Computed values

When Nb2Fe2SnTe (P-4m2) is calculated with HSE06, the calculated direct gap Eg^dir is 1.65 eV.

When orthorhombic K2Cu3Se3 (Cmc2_1) is calculated with r2SCAN+rVV10, the volume per atom is 26.7 Å³ per atom.

When the (10-15) surface of Lu3B3N (P-3m1) is calculated with r2SCAN, the workfunction is 3.11 eV.

When TiNi4H (Cmmm) is calculated with r2SCAN, the G is 98 GPa and the Young's modulus E is 254 GPa.